In the lab, TlI (Cmcm) shows an electron affinity of 3 eV. At the DFT (LDA) level, a two-dimensional (2D) nanosheet of yellow TlI (1-layer) shows an E_vac − E_CBM of 2.90 eV.
According to DFT-PBEsol, a (110) surface slab of HfRu (about 11 Å thick, with beryllium in place of the outermost hafnium) has a work function Φ of 4.50 eV.